ωB97M-V//ωB97X-D3(BJ) run on gas-phase electron-impact dissociative ionization e + Ti(CF3)Cl3 → TiCl3⁺ + CF3 + 2e (remark: not checked against measurements) finished: thermochemical threshold energy at 0 K = 11.07 eV
ωB97M-V//ωB97X-D3(BJ) run on gas-phase dissociative electron attachment e⁻ + CrO2HEt → CrO2Et + H⁻ (remark: not checked against measurements; unsure, as CCSD(T) disagrees; the double hybrid and the other functionals disagree) finished: thermochemical threshold energy at 0 K = 1.30 eV